HSE06 on r2SCAN geometries gives an O atom (bonded to 2 In and 1 Ga; 2.86 Å from the defect) at an O vacancy (charge 0; the missing O was bonded to 2 In and 2 Ga; nearest metals Ga at 1.3 Å, In at 1.9 Å, In at 2.2 Å, Ga at 2.6 Å and Ga at 3.6 Å) in amorphous In-Ga oxide (In:Ga = 1:1) (remark: such values missed their lab check; a learned potential made the glass; the sign means little, as η is near 1) a ¹⁷O quadrupole coupling constant (C_Q) of 3.95 MHz.
r2SCAN gives Bi diffusion along the Σ11 [1$\bar{1}$0] symmetric tilt boundary with a (113) boundary plane in fcc Ir (remark: this method missed its lab check) a Q along [1$\bar{1}$0] (formation + migration) of 2.66 eV, a Q along [33$\bar{2}$] (formation + migration) of 3.51 eV, a minimum activation energy over directions, referenced to bulk diffusion of -0.83 eV and a lowest grain-boundary diffusion activation energy relative to bulk, including the segregation energy of -1.80 eV.
r2SCAN on r2SCAN+rVV10 geometries gives 2H-stacked WSe$_2$ (P63/mmc) in which iron substitutes for 4.17% of the tungsten atoms (impurity density 6.7×10²⁰ cm⁻³) (bulk layered crystal, periodic array of neutral dopants, at the undoped r2SCAN+rVV10 lattice, site symmetry -6m2, no spin-orbit coupling) (remark: not checked against measurements; another form is close in energy, and other methods may prefer it) a net magnetisation per impurity atom of 2 μB, a spin magnetic moment at the Fe site of 3.23 μB and a spin magnetic moment on the atoms coordinating Fe of 0.33 μB.
rev-vdW-DF2 gives Co_5 on hydroxylated m-HfO$_2$($\bar{1}$11) (2.3 terminal and 2.3 bridging OH groups per nm²) (lowest form found, unreacted with the surface) (remark: the same calculation in r2SCAN+rVV10 missed its lab check) an average adatom–adatom binding energy per atom of the cluster, isolated-adatom reference (positive = attractive) of 0.84 eV, an E$_{detach}$ (one atom to an isolated adatom) of 1.19 eV, a per-atom energy with the bulk metal as zero of 1.92 eV and an energy released per atom on forming the adsorbed cluster from free gas-phase atoms (positive if exothermic) of 3.25 eV.
PBEsol ΔSCF on r2SCAN geometries gives an O atom (bonded to 3 Hf at 2.04 to 2.28 Å; 3.4 Å from the defect's centre; 5.2 Å into the amorphous HfO2 from the electrode's outer plane) at N on O's site (2.4 Å into the amorphous HfO2 from the electrode's outer plane) in a stack of TiN(001)/a-HfO$_2$/TiN(001) stack (remark: atoms' shifts narrowly missed their lab check; one small model of the interface; the stack has a lower, rebuilt form; includes a wider rearrangement of the stack) an O 1s binding energy shift with respect to the same atom without the defect of 0.50 eV, an initial-state part of the defect-induced O 1s BE shift (same atom, with vs. without the defect) of 0.48 eV and a final-state contribution to the O 1s core-level shift relative to the same atom without the defect of 0.02 eV.
r2SCAN+rVV10//rev-vdW-DF2 predicts that the step CO$_2$* → CO* + O* on CO-precovered CoAl(110) (Al/Co termination, 6.6 CO nm⁻²) (0.91 nm² cell) (remark: the same calculation in rev-vdW-DF2 missed its lab check on clean surfaces' barriers; the layer rearranges into a higher form than its reference, and a lower one may exist; the slab's lower magnetic state isn't used) has an activation energy from the adsorbed reactant of 0.22 eV and a transition-state energy relative to that on the clean surface, both referenced to the gas phase of 0.14 eV.
r2SCAN predicts that an In atom (bonded to 5 O and 1 H; to 5 O without the defect; 2.20 Å from the defect) at interstitial H (charge -1; as H on metal; nearest metals In at 1.9 Å, In at 2.2 Å, Ga at 2.8 Å, Zn at 2.9 Å and In at 2.9 Å) in amorphous 3:1:1 indium-gallium-zinc oxide (remark: not checked against measurements; a learned potential made the glass; usually not the lowest form at this charge; without the cell's charged background, about 0.2 eV higher per unit of positive charge; with the core hole its sign may differ) has an initial-state In 1s binding energy relative to the average for indium in the defect-free film of 0.35 eV and an initial-state In 1s core-level binding energy shift relative to the same atom in the defect-free structure of -0.05 eV.
rev-vdW-DF2 gives the band of the antisymmetric Ge-H stretch of GeH3 bonded to Ge (2 modes per cell) at the reacting site after the step GeH4(g) → GeH3* + H* (at the two atoms of one dimer (bare Ge and bare Ge)) on (2×1) reconstruction of clean Ge(001) (2.6 nm² cell) (remark: not checked against measurements; the product may have lower forms) an IR band intensity per simulation cell (electric field along the surface normal) of 19 km/mol.